When rhombohedral HgSnCl$_{6}$ (space group R$\bar{3}$, #148) is calculated with DFT-PBEsol, the second-order elastic constant C$_{13}$ is 18.34 GPa, the second-order elastic constant C$_{33}$ is 49.25 GPa, the second-order elastic constant C$_{44}$ is 6.96 GPa, the Poisson's ratio (Voigt–Reuss–Hill average) is 0.345, the aggregate compressional wave velocity V$_{P}$ is 2.759 km/s and the S-wave velocity of the polycrystalline material is 1.342 km/s. When rhombohedral SrY$_{2}$P (space group R$\bar{3}$m, #166) is calculated with DFT-PBEsol, the wavenumber of the lowest-lying optical phonon at the Brillouin zone centre (negative if imaginary) is 30.16 cm^-1, the phonon-induced electrical resistivity parallel to the basal plane at 300 K is 49.46 μΩ cm, the ρ$_{ph}$(300 K) along c is 106.6 μΩ cm, the electron-phonon coupling constant λ is 0.318 and the electronic mean free path at T = 300 K is 4.205 nm. We ran PET-OMAD-S (machine-learned potential) on tetragonal BaHN (space group I4mm, #107) and found that its G$_{VRH}$ is 15.40 GPa, its E$_{VRH}$ is 41.48 GPa, its second-order elastic constant C$_{11}$ is 83.79 GPa, its second-order elastic constant C$_{12}$ is 20.59 GPa, its second-order elastic constant C$_{13}$ is 26.97 GPa and its second-order elastic constant C$_{33}$ is 90.81 GPa. When CuAu-ordered Ga$_{0.5}$Al$_{0.5}$N (space group P$\bar{4}$m2, #115) (external pressure of 8 GPa) is calculated with DFT-r2SCAN, the V/N is 10.5 Å³/atom. When hexagonal Ru$_{2}$Si$_{3}$ (space group P6$_{3}$/mmc, #194) is calculated with PET-OMat-S (machine-learned potential), the E$_{form}$ is -0.30 eV atom⁻¹. We ran DFT-HSE06 on tetragonal La$_{2}$ScZn (space group P4mm, #99) (remark: doubtful: it relaxed to a cell whose proportions differ from the given one's by over 8%) and found that its Debye temperature derived from elastic moduli is 230.4 K. When tetragonal HfZrN$_{2}$O (space group I4mm, #107) (external pressure of 12 GPa) is calculated with DFT (LDA), the calculated bandgap energy is 1.74 eV. We ran DFT-PBEsol on MgZnCuInS4 (space group I-4) and found that its V/N is 20.8 Å³/atom.